Calculations on cubic MgYScAl(110) (F$\bar{4}$3m) (t$_{film}$ = 7.5 Å) with PBEsol yield an electron work function of 3.9 eV.
Calculations on a neutral Sn-on-Au antisite in AuCu4Sn3 (Pmm2) (32-atom cell) with HSEsol yield a DOS near E$_{F}$ (about ±0.4 eV) of 0.290 states/eV per atom.
With HISS, we obtain for a Pb$_{Al}$ center (site 3 of 5) in tetragonal Ba$_{2}$Al$_{7}$Ge (P$\bar{4}$m2) (site fraction 1/28) a DOS near E$_{F}$ (about ±0.4 eV) of 0.211 states/eV per atom.
With MACE-MPA-0 (machine-learned potential), we obtain for a Pb$_{Bi}$ center in cubic RhBiS (P2$_{1}$3) (site fraction 1/8) a substitution energy of 0.4 eV.
Calculations on monoclinic Au$_{3}$Sn$_{2}$Bi$_{2}$(110) (C2/m) (t$_{film}$ = 4.0 Å) with HISS (remark: doubtful: it includes the strain energy of another functional's geometry) yield a surface energy of 0.4 J/m^2.
With r2SCAN, we obtain for a freestanding sheet of trigonal TiP$_{2}$O$_{6}$F$_{2}$ (P$\bar{3}$m1) (2-layer stack) an ionisation energy of 8.2 eV.
With SOGGA, we obtain for a v$_{Ti}^{×}$ center (site 3 of 4) in orthorhombic ordered Hf$_{0.125}$Ti$_{0.875}$N (Cmmm) (calculated in a cell of 32 atoms) a DOS near E$_{F}$ (about ±0.4 eV) of 0.365 states/eV per atom.
Calculations on a Cl$_{B}$ center (9-fold site) in orthorhombic Ta$_{3}$B$_{4}$ (Immm) (site fraction 1/20) with BEEF-vdW yield a DOS near E$_{F}$ (about ±0.4 eV) of 0.287 states/eV per atom.
Calculations on tetragonal SrPtGa$_{3}$(100) (I4mm) (t$_{film}$ = 6.5 Å) with HSE06 yield a calculated energy gap of 0.0 eV.
Calculations on monoclinic RhPtPd$_{4}$ (C2/m) with PBEsol yield a volume per atom of 15 A^3/atom.
Calculations on a v$_{Ti}^{×}$ center (site 1 of 4) in monoclinic Ti$_{4}$Nb$_{3}$ (P2$_{1}$/m) (calculated in a cell of 28 atoms) with r2SCAN yield an average nearest-neighbor outward relaxation at the defect site of -0.062 angstrom and a largest displacement of a host atom of 0.615 angstrom.
Calculations on a Ga$_{Pb}$ center (site 4 of 4) in triclinic ordered Pb$_{2}$SnS$_{1.5}$Se$_{1.5}$ (P1) (site fraction 1/8) with mBEEF (remark: doubtful: it includes the strain energy of another functional's geometry) yield a substitution energy of 1.0 eV.
Calculations on Si substituting for P in InAl4PAs4 (Cm) (1 in 5) with r2SCAN+D4 (remark: doubtful: it includes the strain energy of another functional's geometry) yield a substitution energy of 2.5 eV.
With r2SCAN, we obtain for monoclinic Cr$_{3}$Rh$_{4}$ (C2/m) a volume per atom of 13 A^3/atom.
Calculations on rhombohedral LaYBi$_{2}$(11$\bar{2}$0) (R$\bar{3}$m) (t$_{film}$ = 9.1 Å) with HSE06 (remark: doubtful: the gap is so narrow that the bands may be crossed or inverted) yield a calculated energy gap of 0.0 eV.
With optB86b-vdW, we obtain for tetragonal Ni$_{4}$InSn$_{6}$(001) (I$\bar{4}$2m) (t$_{film}$ = 4.7 Å) (remark: doubtful: it includes the strain energy of another functional's geometry) a surface energy of 1.0 J/m^2.